Task: estimate the rSCAN result for a neutral At vacancy in AgAt in F-43m (32-atom cell, At-rich) (remark: doubtful: it includes the strain energy of another functional's geometry).
Answer: E_form 2.1 eV

Q: What does DFT (r2SCAN) give for neutral antisite Ti on the Zr sublattice (Ti_{Zr}) in a sheet of Zr2TiSe6 (36-atom simulation cell, with respect to the elemental phases)?
A: The E_form is 0.9 eV.

Task: estimate the DFT (PBEsol) result for a neutral vacancy on the Se sublattice (V_{Se}) in a sheet of Ni5GaSe2 (32-atom simulation cell, with respect to the elemental phases).
Answer: E_form 2.7 eV

Q: What does DFT (PBEsol) give for a sheet of ZrTi3S4Se4 (remark: doubtful: the cell and its end members may not have kept one structure)?
A: The ΔE_mix vs. isostructural 2D TiSSe and 2D ZrSSe is 16.54 meV/atom.

Task: estimate the optB88-vdW result for neutral antisite Te on the Ag sublattice (Te_{Ag}) (site 1 of 2) in AgSbTe2 in P-3m1, trigonal (36-atom simulation cell, with respect to the elemental phases) (remark: doubtful: it includes the strain energy of another functional's geometry).
Answer: E_form 0.0 eV

Task: estimate the hybrid DFT (HSE06) result for In substituting for Sr in tetragonal SrHfO3 in I4/mcm (1 in 8).
Answer: calculated max. energy gap near EF 2.151 eV, calculated energy gap between occupied and unoccupied states 1.215 eV, net spin magnetisation per cell 1 μB and maximum local spin moment 0.326 μB
Measurements on undoped SrHfO3 (cubic perovskite, Pm-3m) find a band gap of 6.1 eV.

Q: What does hybrid DFT (HSE06) give for a Bi dopant on a Te site (Bi_{Te}) in Cu2CdSiS2Te2 in C2, monoclinic (substituted fraction x = 1/8)?
A: The calculated max. energy gap near EF is 0.933 eV and the calculated energy gap between occupied and unoccupied states is 0.000 eV.

Task: estimate the vdW-DF2 result for neutral O in an interstitial position (O_{i}) in VCo3Si5 in I-4m2, tetragonal (36-atom simulation cell, with respect to the elemental phases) (remark: doubtful: it includes the strain energy of another functional's geometry).
Answer: E_form -0.4 eV

Q: What does PET-MAD-S 1.6 (machine-learned potential) give for the (101) surface of Zr4ZnGa in P4/mcc (4.1 Å film)?
A: The specific surface energy is 1.7 J m⁻².

Task: estimate the DFT (r2SCAN) result for Mo2Zn in P-3m1, trigonal.
Answer: average volume per atom 15 Å^3/atom

Task: estimate the DFT (PBEsol) result for the (100) surface of YbFe2Ge2 in I4/mmm, tetragonal (5.8 Å thick).
Answer: electron spin polarization in an energy window around EF -23.44 % and maximum local spin moment 1.814 μB

Task: estimate the r2SCAN+D3(BJ) result for TiSe3 in P2_1/m, monoclinic.
Answer: average volume per atom 22 Å^3/atom

Q: What does SevenNet-l3i5 (machine-learned potential) give for PbTi2O5 in Pmmn (remark: without LO-TO splitting)?
A: The highest Γ-point phonon frequency is 849 cm-1.

Task: estimate the DFT (PBEsol) result for a Sc dopant on a Cu site (Sc_{Cu}) in 3R-YCuO2 (substituted fraction x = 1/7).
Answer: substitution energy E_sub -1.6 eV

Q: What does DFT (r2SCAN) give for a Sn dopant on a vanadium site (Sn_{V}) in Mg3V2O8 in R-3m, rhombohedral (substituted fraction x = 1/4)?
A: The substitution energy E_sub is 6.2 eV.

Task: estimate the DFT (r2SCAN) result for an In dopant on a Si site (In_{Si}) in BaSiSe3 in C2/m, monoclinic (substituted fraction x = 1/8).
Answer: lattice parameter a 11.60 angstrom, b-axis lattice constant 9.606 angstrom, unit-cell parameter c 5.297 angstrom, ⟨d⟩ from the doped site to its 4 NNs 2.557 angstrom and change in average atomic volume 1.097 %